Calculated properties

compound; space group; method; energy by which the lowest direct gap exceeds the band gap with the DD-r2SCANH functional [eV]
TlNbO3; Ima2; DD-r2SCANH with spin-orbit coupling; 0.80
As1 Ga3 Se3; Cm; DD-r2SCANH with spin-orbit coupling; 0.04
Mg2 O4 Si1; Imma; DD-r2SCANH; 0.03
wurtzite-stannite Cu2ZnSiSe4; -; DD-r2SCANH with spin-orbit coupling; 0.00
α-MgH2; -; DD-r2SCANH; 0.98
Y(OH)F2·H2O; Pnma; DD-r2SCANH with spin-orbit coupling; 0.00
Bi1 I3 O3 Sr3; P21/m; DD-r2SCANH with spin-orbit coupling; 0.15
Br1 Sc1 Se1; Pmmn; DD-r2SCANH with spin-orbit coupling; 0.05